Computed values

Calculations on a surface Ti atom (bonded to 5 N, and to N of the adsorbate; 0.1 Å below the adsorbate-free surface's top heavy atom; one of 2 alike) beside intact adsorbed N2H4 on clean TiN(100) (surface concentration Γ = 0.86 nm⁻²) with r2SCAN on r2SCAN+rVV10 geometries yield a Bader charge of Ti (ground state) of 1.84 e.
Calculations on the O vacancy in rutile (TiO2) (net charge +2 e) with DFT (r2SCAN) yield a Bader charge of Ti (mean over 2 atoms 2.2 Å from the defect's centre) of 2.27 e, a Bader charge of Ti (one atom 2.3 Å from the defect's centre) of 2.27 e, a Bader charge of O (one atom 2.4 Å from the defect's centre) of -1.20 e, a Bader charge of O (mean over 8 atoms 2.7 Å from the defect's centre) of -1.18 e, a Bader charge of O (mean over 2 atoms 2.9 Å from the defect's centre) of -1.16 e and a Bader charge of O (mean over 2 atoms 3.3 Å from the defect's centre) of -1.16 e.
With r2SCAN on r2SCAN+rVV10 geometries, we obtain for a surface Ti atom (bonded to 8 Si, and to O of the adsorbate; level with the adsorbate-free surface's top heavy atom; one of 2 alike) beside intact adsorbed acetic acid on clean (001)-oriented C54 TiSi2 surface (surface concentration Γ = 0.64 nm⁻²) (remark: the thin slab distorts; the surface is metastable, as it has a lower form) a Bader charge of Ti (ground state) of 1.28 e, a Bader charge of Ti (with the core hole, counting its charge) of 0.89 e and a range of the initial-state Ti 2p3/2 shifts over the like atoms (highest less lowest) of 0.07 eV.